Simulation summary

Pb at the Σ5 (310)[001] symmetric tilt grain boundary in fcc Au, substituting for Au 1.3 Å from the boundary plane, one solute atom per 0.54 nm²
functional: r²SCAN
remark: this method missed its lab check
segregation energy ΔE_seg from a bulk Au substitutional site (negative if bound): -0.65 eV